Computed values

* InGaZnO4 with an amorphous structure, In atom (neighbours O at 2.13, 2.13, 2.14 and 2.16 Å; H at 1.78 Å; nearest metal Zn at 2.99 Å; 1.78 Å from the defect) at an O vacancy holding two H (charge 0; as two H on metals; the missing O was bonded to 1 In, 1 Ga and 1 Zn; nearest metals Ga at 1.9 Å, Zn at 2.3 Å, In at 2.5 Å, Ga at 2.8 Å and Ga at 3.1 Å): LAK on r²SCAN geometries (remark: such values missed their lab check, which had only other elements; a learned potential made the glass; includes a lasting rearrangement of the glass) quadrupole coupling C_Q of ¹¹⁵In 269 MHz, field-gradient asymmetry η 0.71